| compound | system | theory | remark | result |
|---|---|---|---|---|
| amorphous TiO2 with 4.1 OH per 100 Å² of surface | MoO2Cl2 adsorbed on a full inhibitor layer of ethanol (bound by EtOH + OH* → C2H5O* + H2O; 4.1 per nm²), 1.46 nm² of surface per supercell | rev-vdW-DF2//r2SCAN+rVV10 | not checked against measurements; one patch of a glass that a learned potential made | molecular adsorption energy (negative if bound) -0.87 eV |
| InGaZnO4 in a low-density amorphous state at 5.24 g/cm³ | In atom (with a share of the trapped electrons; neighbours O at 2.08, 2.12 and 2.15 Å; nearest metal In at 2.96 Å; 5.43 Å from the defect) at interstitial H (charge -1; as a hydroxyl; nearest metals Ga at 2.5 Å, In at 2.6 Å, Zn at 2.8 Å, In at 3.0 Å and In at 3.1 Å) | r2SCAN ΔSCF | not checked against measurements; a learned potential made the glass; metals trap two of the electrons, and in HSE06 such forms are almost never as stable as charge +1; without the cell's charged background, about 0.2 eV higher per unit of positive charge | In 3d chemical shift in binding energy, referenced to the average of all In sites in the defect-free film -0.50 eV |
| Mo(110) with 8.0×10¹⁴ F/cm² on its terrace | etch step *MoOF3 + *F → MoOF4(g) (the Mo is an adatom, and takes F from the terrace), periodic surface cell, 1.12 nm² in area | transition-state theory on r2SCAN+rVV10 | not checked against measurements; a higher saddle may lie on the way; the products lie above the transition state; the reference surface isn't in its lowest form | base-10 logarithm of the rate constant over the barrier, in s⁻¹, at 25 °C -1.1; base-10 logarithm of the rate constant over the barrier, in s⁻¹, at 250 °C 4.7; base-10 logarithm of the rate constant over the barrier, in s⁻¹, at 600 °C 7.7 |
| bare NiSi(010), in the setting Pnma, whose b is the shortest axis | F atom (bonded to Si of the surface) of reacted WF6 (split into F5W (on Si) and F (on Si)), coverage 0.89 per nm² | r2SCAN on r2SCAN+rVV10 geometries | the thin slab distorts; the surface is metastable, as it has a lower form; other products may be lower | ground-state Bader charge of F -0.86 e; atoms-in-molecules (AIM) charge on F with the core vacancy present and its charge counted -0.07 e; core-hole-induced increase in the adsorbate's Bader electron count (overestimates CT) 0.33 |
| bare NiAl(110) | reaction HfCl4 → HfCl3* + Cl* at a full inhibitor layer of aniline (bound by aniline → C6H6N* + ½ H2; 4.3 per nm²), less one molecule per cell,, 0.92 nm² cell | r2SCAN+rVV10 | - | length of the reacting Hf–Cl bond in the transition-state structure 3.27 Å; length of the reacting Cl–Ni bond in the transition-state structure 2.91 Å |
| amorphous mixed oxide of indium, gallium and zinc in the atomic proportions 1:4:1 | Ga atom (bonded to 6 O at 1.92 to 2.05 Å), pristine, quenched model 2 | r2SCAN meta-GGA | such values missed their lab check; a learned potential made the glass | C_Q(⁷¹Ga) 10.6 MHz; EFG asymmetry parameter η 0.60 |
| initially bare CoSi2(111), ending in a Si-Co-Si trilayer, after adsorbing 16.4 H per nm² | periodic surface cell, 1.10 nm² in area | r2SCAN+rVV10 | - | nbb,broken per simulation cell 0.0 |
| amorphous SiO2 with 4.1 OH per nm², carrying the product of O-H* + Mo(C6H6)2 → O-Mo(C6H6)(C6H6·H)* | H2 adsorbed, at a gas pressure of 10 Pa, in a 1.45 nm² simulation cell | transition-state theory on HSE06-D3(BJ)//r2SCAN+rVV10 | not checked against measurements; one patch of a glass that a learned potential made; the precursor's own reaction is doubtful; the slab has a lower form | log10 of the equilibrium fractional coverage of the molecular (non-dissociated) precursor state at 250 °C, ignoring its reactions -7.9 |
| loss of F⁺ from gas-phase BHFCl⁺ leaving neutral BHCl | - | ωB97M-V//ωB97X-D3(BJ) | not checked against measurements | reaction energy for dissociation at 0 K 12.79 eV |
| outward migration of N at the Si-terminated (111) face of C54-phase TiSi2 | axes a < b < c, 1.5 N atoms/nm², from its most stable site up to 2.15 Å deep to that on the surface | BEEF-vdW + harmonic transition-state theory on rescaled rev-vdW-DF2 geometries and vibrations | not checked against measurements; the clean surface is partly reconstructed | decimal logarithm of the rate constant k in reciprocal seconds at 200 °C 8.6; decimal logarithm of the rate constant k in reciprocal seconds at 300 °C 9.4; decimal logarithm of the rate constant k in reciprocal seconds at 400 °C 9.9 |
| dissociation of H from adsorbed BH2OC(CH3)(CHC(CH3)(O)), leaving BHOC(CH3)(CHC(CH3)(O))* with H* also adsorbed, at Ni(111) | - | optB88-vdW//rev-vdW-DF2 | the same calculation in rev-vdW-DF2 missed its lab check | ETS − EIS, with the adsorbed reactant as initial state 0.07 eV; ETS − E(gas-phase reactant) -1.24 eV |
| Si42C10O64 model of amorphous silicon oxycarbide containing 9 at.% carbon and no hydrogen | one HF molecule, lowest-energy solute site in one amorphous cell, centred 2.59 Å from the nearest atom of the solute-free host, minimum solute–host separation r(H–O) = 1.68 Å | PBE0-D3(BJ) on r2SCAN+rVV10 geometries | not checked against measurements; the glass is a bond-switching model; for the intact gas, which may also react with the glass | binding energy of the dissolved species in the host (free gas as zero, negative if bound) -0.46 eV |